Mg3GaN (Pm-3m, No. 221) / WC / mean atomic volume 15.9 Å³ per atom
AuGaSeS (C2, No. 5) / DFT (r2SCAN) / mean interatomic distance between selenium and its 3 nearest neighbouring atoms 2.468 angstrom / mean interatomic distance between sulfur and its 3 nearest neighbouring atoms 2.341 angstrom
YZrF6 (Fm-3m, No. 225), [110] axis strained uniaxially by +1.5% / PET-OMAD-S (machine-learned potential) / mean atomic volume 19.5 Å³ per atom
RbKLi2Se2 (P4mm) / DFT (PBEsol) / wavenumber of the lowest-lying optical phonon at the Brillouin zone centre (negative if imaginary) 77.95 1/cm / one-third of the trace of the high-frequency dielectric tensor 4.171 / orientationally averaged refractive index in the long-wavelength limit 2.042 / n_e − n_o -0.054